Formula & Symmetry & Case & Theory & Remark & Result \\
\hline
CeO & Fm-3m & (110) surface, 12.2 Å film & HSE06 & - & E_vac − E_F 2.28 eV \\
TlPS3 & Immm & (110) surface, 20.5 Å film & PET-OMAD-S (machine-learned potential) & - & E_surf 0.06 J/m2 \\
Mg2HgZn2Se5 & I-4m2 & - & PBEsol & - & elastic tensor component C13 47.00 GPa; elastic tensor component C33 71.04 GPa; elastic tensor component C44 26.01 GPa; polycrystalline Poisson's ratio ν (Hill average) 0.345; longitudinal wave speed c_L in a polycrystal 3.941 km s⁻¹; transverse wave speed c_T in a polycrystalline solid 1.919 km s⁻¹ \\
In₃Al₃As₄Sb₂ & Cm & Pb dopant on an In site (next to 2 As and 2 Sb), site fraction 1/9 & r²SCAN & - & a-axis length 15.88 Å; cell length b 4.266 Å; c 10.30 Å; mean dopant–neighbour distance over the 4 closest atoms 2.815 Å; per-atom volume change ΔV/V_0 1.228 % \\
D022 vanadium trialuminide & - & Mn dopant on an Al site (site 1 of 2), doped with 16.7% manganese & r²SCAN & - & a-axis length 3.817 Å; c 8.060 Å; mean dopant–neighbour distance over the 12 closest atoms 2.744 Å; per-atom volume change ΔV/V_0 1.646 % \\
Ni₅CuAl₄(110) surface & P4/mmm & 4.1 Å slab & HSE06 & doubtful: it includes the strain energy of another functional's geometry & E_surf 1.74 J/m2 \\
CaY₂Zn₂(100) surface & P4/mbm & 12.3 Å slab & r²SCAN & - & average nearest-neighbor distance ⟨d_NN⟩ 2.923 Å; separation of the film's two opposite outermost atomic planes 10.02 Å; shortest nearest-neighbor distance 2.720 Å \\
CdI2-type calcium iodide & P3̄m1 & - & MACE-MPA-0+D3(BJ) (machine-learned potential) & - & average volume per atom 40.2 Å³/atom \\
MoN & P3m1 & W substituting for Mo, 1 in 18 & r²SCAN & - & a-axis length 2.863 Å; c 2.841 Å; mean dopant–neighbour distance over the 6 closest atoms 2.149 Å; per-atom volume change ΔV/V_0 0.084 % \\
InGaTe₅ & Cmc2₁ & - & rev-vdW-DF2 & - & ΔE_f -0.20 eV per atom \\
Co₂Pd₂Ni₅ & C2/m & - & HSE06 & doubtful: it relaxed to a cell whose proportions differ from the given one's by over 8% & DOS near E_F (about ±0.4 eV) 0.273 states/eV per atom; near-E_F spin polarization -20.15 %; largest local magnetic moment (spin contribution) 2.349 μ_B \\
Ag7Cu2 & P-1 & (001) surface, 12.0 Å film & MACE-MPA-0 (machine-learned potential) & - & E_surf 0.96 J/m2 \\
NbRh & P4/mmm & Pb dopant on a Nb site, site fraction 1/16 & HISS & - & DOS near E_F (about ±0.4 eV) 0.640 states/eV per atom \\
La₂Ni₃Si₂(001) surface & C2/m & 11.9 Å slab & LDA & doubtful: it includes the strain energy of another functional's geometry & E_surf 1.66 J/m2 \\
FeCu₂Al₄(101) surface & I4/mmm & 11.5 Å slab & WC & - & DOS near E_F (about ±0.2 eV) 0.448 states/eV per atom \\
SnBiSe3 & P21/m & (010) surface, 4.0 Å film & r2SCAN+D3(BJ)+SOC & - & conduction band minimum below the vacuum level 4.64 eV \\
Hf5Zn3 & P4/mmm & neutral Zn vacancy (8-fold site), 32-atom cell, Hf-rich & PET-OMAD-S (machine-learned potential) & - & ΔE_f 1.06 eV \\
CoNi2Se4 & C2/m & (001) surface, 10.6 Å film & BEEF-vdW & - & DOS near E_F (about ±0.2 eV) 0.863 states/eV per atom \\
MgTeO4 & F-43m & - & r²SCAN & - & a-axis length 8.572 Å; calculated density 2.277 g/cc; average nearest-neighbor distance ⟨d_NN⟩ 1.816 Å; avg. distance from Te to its 4 NNs 1.795 Å \\
CrRh3 & P63/mmc & (0001) surface, 8.4 Å film & PBEsol & - & E_surf 2.67 J/m2 \\
Cs₂SnBrCl₃I₂ & Fmm2 & - & HSE06 & - & mixing energy relative to Cs₂SnBr₄I₂ and Cs₂SnCl₄I₂ in the I4/mmm structure 1.305 meV atom⁻¹ \\
InGa₃Sc₂N₆ & R3 & - & PBEsol & - & ΔE_f -0.83 eV per atom \\
A15 Ta3Au & Pm-3n & Mo substituting for Ta, 1 in 24 & WC & - & DOS near E_F (about ±0.4 eV) 1.091 states/eV per atom \\
BaO₆Br₂(110) surface & C2/c & 12.3 Å slab & PBEsol & - & E_surf 0.25 J/m2 \\
MnIr7 & I4/mmm & V substituting for Mn, 1 in 4 & r²SCAN & - & DOS near E_F (about ±0.4 eV) 0.819 states/eV per atom; near-E_F spin polarization 4.82 %; cell spin magnetic moment 4.173 μ_B; largest local magnetic moment (spin contribution) 3.797 μ_B \\
TiTaMo3 & Fmm2 & (100) surface, 9.5 Å film & CHGNet 0.3.0 (machine-learned potential) & - & E_surf 2.19 J/m2 \\
Sn2Te3 & R-3m & neutral H interstitial, 35-atom cell & HSE06 & - & DOS near E_F (about ±0.4 eV) 0.425 states/eV per atom \\
B₂NP & R3m & neutral vacant B site (site 4 of 4), 32-atom supercell & PBEsol & - & DOS near E_F (about ±0.4 eV) 0.164 states/eV per atom \\
La₃Zn₂Al(110) surface & P4/mmm & 10.4 Å slab & r²SCAN & - & E_vac − E_F 2.90 eV \\
CsLiMgS2 & C2/m & Br substituting for S (5-fold site), 1 in 12 & HSE06+SOC & doubtful: the run may have ended in a false, metastable or unconverged electronic or spin state & calculated widest band gap in the vicinity of the Fermi level 3.630 eV \\
γ-nickel orthosilicate & - & Cu dopant on a Ni site, site fraction 1/8 & HSE06 & - & a-axis length 8.054 Å; mean dopant–neighbour distance over the 6 closest atoms 2.081 Å; per-atom volume change ΔV/V_0 0.268 % \\
Pb₅Se₄Te & Immm & - & PBEsol & - & bulk modulus B_0 52 GPa \\